## Cu (Fm-3m), Sc_Cu center
RPBE results
remark: the same calculation in PBEsol missed its lab check
isotropic principal value of the elastic dipole (positive if it expands the crystal): 7.6 eV

## beta-NiAl, Ag_Al center
RPBE results
remark: not checked against measurements
isotropic principal value of the elastic dipole (positive if it expands the crystal): 4.6 eV

## B1 TiC, Ni_Ti center
r2SCAN meta-GGA results
remark: not checked against measurements
isotropic principal value of the elastic dipole (positive if it expands the crystal): -4.8 eV

## Si-I, Gaᵢ center, global-minimum configuration found for each charge state
DD-r²SCAN results
isotropic principal value of the elastic dipole (positive if it expands the crystal) (charge +1, Fermi level at the valence band top): 8.8 eV